According to r²SCAN+U, Ba2NiF6 [P-3m1, trigonal] has a formation energy of -3.59 eV/atom.
According to r2SCAN meta-GGA, Sr6RhAu2 [P21/c, monoclinic] has an electrons per atom (filled shells, Rh 4d) of 9.2, a band centre from the Fermi level (filled shells, Rh 4d) of -1.81 eV, an electrons per atom (filled shells, Au 5d) of 9.9 and a band centre from the Fermi level (filled shells, Au 5d) of -4.60 eV.